Computed values

When Gd3YO6 (Cmc21, No. 36) is calculated with r²SCAN, the mean Bader atomic volume of gadolinium is 14.7 Å3, the mean Bader atomic volume of yttrium is 13.8 Å3 and the mean Bader atomic volume of oxygen is 14.8 Å3. When Cs3Hg2CdCl9 (P-3m1, No. 164) is calculated with r2SCAN+rVV10, the mean Bader atomic volume of cesium is 37.5 Å3, the mean Bader atomic volume of mercury is 18.9 Å3, the mean Bader atomic volume of cadmium is 15.4 Å3 and the mean Bader atomic volume of chlorine is 30.1 Å3. When Zr6PTe2 (P-62m, No. 189) is calculated with r²SCAN, the mean Bader atomic volume of zirconium is 18.0 Å3, the mean Bader atomic volume of phosphorus is 21.8 Å3 and the mean Bader atomic volume of tellurium is 30.4 Å3. We ran r2SCAN+U+rVV10 on MnScCl6 (C2) and found that its mean Bader atomic volume of manganese is 9.4 Å3, its mean Bader atomic volume of scandium is 9.6 Å3 and its mean Bader atomic volume of chlorine is 29.3 Å3. When ZrTiCSb (P-6m2) is calculated with r²SCAN, the mean Bader atomic volume of zirconium is 13.7 Å3, the mean Bader atomic volume of titanium is 9.9 Å3, the mean Bader atomic volume of carbon is 14.8 Å3 and the mean Bader atomic volume of antimony is 27.4 Å3. When NaVSe2 (R-3m) is calculated with r²SCAN, the mean Bader atomic volume of sodium is 9.3 Å3, the mean Bader atomic volume of vanadium is 10.9 Å3 and the mean Bader atomic volume of selenium is 31.8 Å3. When Cs3Hg2F9 (P-3m1, No. 164) is calculated with r²SCAN, the mean Bader atomic volume of cesium is 34.3 Å3, the mean Bader atomic volume of mercury is 15.4 Å3 and the mean Bader atomic volume of fluorine is 16.2 Å3. When CuMgScTe3 (P21/m, No. 11) is calculated with r2SCAN+rVV10, the mean Bader atomic volume of copper is 14.5 Å3, the mean Bader atomic volume of magnesium is 7.2 Å3, the mean Bader atomic volume of scandium is 11.7 Å3 and the mean Bader atomic volume of tellurium is 39.2 Å3. When ScMg3Rh3 (Cmmm, No. 65) is calculated with r²SCAN, the mean Bader atomic volume of scandium is 11.6 Å3, the mean Bader atomic volume of magnesium is 6.8 Å3 and the mean Bader atomic volume of rhodium is 29.8 Å3. When Ba5PtSe4 (I4/mmm, No. 139) is calculated with r2SCAN+rVV10, the mean Bader atomic volume of barium is 28.1 Å3, the mean Bader atomic volume of platinum is 42.0 Å3 and the mean Bader atomic volume of selenium is 42.6 Å3. We ran r²SCAN on TlPbInF6 (Imma) and found that its mean Bader atomic volume of thallium is 33.5 Å3, its mean Bader atomic volume of lead is 21.3 Å3, its mean Bader atomic volume of indium is 11.3 Å3 and its mean Bader atomic volume of fluorine is 16.4 Å3. We ran r2SCAN+rVV10 on AuCl (P42/ncm, No. 138) and found that its mean Bader atomic volume of gold is 23.1 Å3 and its mean Bader atomic volume of chlorine is 25.4 Å3. When Mg2Pd7Sb2 (Imm2, No. 44) is calculated with r²SCAN, the mean Bader atomic volume of magnesium is 5.6 Å3, the mean Bader atomic volume of palladium is 19.5 Å3 and the mean Bader atomic volume of antimony is 18.2 Å3. We ran r²SCAN on CdCr4Se8 (F-43m, No. 216) and found that its mean Bader atomic volume of cadmium is 20.8 Å3, its mean Bader atomic volume of chromium is 10.7 Å3 and its mean Bader atomic volume of selenium is 28.5 Å3. We ran r2SCAN+rVV10 on MnTe (Pnma, No. 62) and found that its mean Bader atomic volume of manganese is 16.4 Å3 and its mean Bader atomic volume of tellurium is 43.2 Å3. We ran r²SCAN on Cu6Au2Zn (C2/m) and found that its mean Bader atomic volume of copper is 11.9 Å3, its mean Bader atomic volume of gold is 19.1 Å3 and its mean Bader atomic volume of zinc is 11.7 Å3. We ran r²SCAN on MgIrF6 (P312, No. 149) and found that its mean Bader atomic volume of magnesium is 4.6 Å3, its mean Bader atomic volume of iridium is 11.9 Å3 and its mean Bader atomic volume of fluorine is 13.0 Å3. We ran r²SCAN on Ba2Pd5Ge4 (Cmce, No. 64) and found that its mean Bader atomic volume of barium is 26.6 Å3, its mean Bader atomic volume of palladium is 20.7 Å3 and its mean Bader atomic volume of germanium is 18.9 Å3. We ran r²SCAN on Y7GeS5 (Cmcm, No. 63) and found that its mean Bader atomic volume of yttrium is 17.1 Å3, its mean Bader atomic volume of germanium is 37.2 Å3 and its mean Bader atomic volume of sulfur is 27.1 Å3. When C7H10CuN2O6 (P-1, No. 2) is calculated with r2SCAN+rVV10, the mean Bader atomic volume of nitrogen is 12.1 Å3, the mean Bader atomic volume of hydrogen is 3.8 Å3, the mean Bader atomic volume of copper is 10.3 Å3, the mean Bader atomic volume of carbon is 7.4 Å3 and the mean Bader atomic volume of oxygen is 16.5 Å3. We ran r²SCAN on Y3Ta2N6 (I4/mmm, No. 139) and found that its mean Bader atomic volume of yttrium is 13.6 Å3, its mean Bader atomic volume of tantalum is 11.0 Å3 and its mean Bader atomic volume of nitrogen is 14.7 Å3. When BaPdF5 (C2/c) is calculated with r²SCAN, the mean Bader atomic volume of barium is 23.2 Å3, the mean Bader atomic volume of palladium is 12.4 Å3 and the mean Bader atomic volume of fluorine is 13.5 Å3. When MoNi14Ga (P4/mmm, No. 123) is calculated with r²SCAN, the mean Bader atomic volume of molybdenum is 12.7 Å3, the mean Bader atomic volume of nickel is 10.8 Å3 and the mean Bader atomic volume of gallium is 10.8 Å3. When Mg2Pt4Si3 (Cmce, No. 64) is calculated with r²SCAN, the mean Bader atomic volume of magnesium is 5.8 Å3, the mean Bader atomic volume of platinum is 24.2 Å3 and the mean Bader atomic volume of silicon is 10.7 Å3. We ran r²SCAN on Li3MgHg2 (P-3m1, No. 164) and found that its mean Bader atomic volume of lithium is 3.9 Å3, its mean Bader atomic volume of magnesium is 8.7 Å3 and its mean Bader atomic volume of mercury is 44.5 Å3. We ran r²SCAN on YInV2O8 (I-4m2, No. 119) and found that its mean Bader atomic volume of yttrium is 11.7 Å3, its mean Bader atomic volume of indium is 11.3 Å3, its mean Bader atomic volume of vanadium is 7.4 Å3 and its mean Bader atomic volume of oxygen is 14.4 Å3. When Sc3Pd4Si4 (Immm) is calculated with r²SCAN, the mean Bader atomic volume of scandium is 11.0 Å3, the mean Bader atomic volume of palladium is 19.2 Å3 and the mean Bader atomic volume of silicon is 17.0 Å3. We ran r2SCAN+U on NaNpGeO5 (C2/c, No. 15) and found that its mean Bader atomic volume of sodium is 9.5 Å3, its mean Bader atomic volume of neptunium is 15.1 Å3, its mean Bader atomic volume of germanium is 8.1 Å3 and its mean Bader atomic volume of oxygen is 16.8 Å3. When La3Sc (I4/mmm, No. 139) is calculated with r²SCAN, the mean Bader atomic volume of lanthanum is 35.5 Å3 and the mean Bader atomic volume of scandium is 27.5 Å3. When BaPt3Ga4 (P4/mmm, No. 123) is calculated with r²SCAN, the mean Bader atomic volume of barium is 24.3 Å3, the mean Bader atomic volume of platinum is 25.5 Å3 and the mean Bader atomic volume of gallium is 14.5 Å3. We ran r²SCAN on VFeRuSi (F-43m, No. 216) and found that its mean Bader atomic volume of vanadium is 9.0 Å3, its mean Bader atomic volume of iron is 11.2 Å3, its mean Bader atomic volume of ruthenium is 16.4 Å3 and its mean Bader atomic volume of silicon is 12.1 Å3. We ran r²SCAN on Ti2Fe3Al (P63/mmc, No. 194) and found that its mean Bader atomic volume of titanium is 11.1 Å3, its mean Bader atomic volume of iron is 16.7 Å3 and its mean Bader atomic volume of aluminum is 9.1 Å3.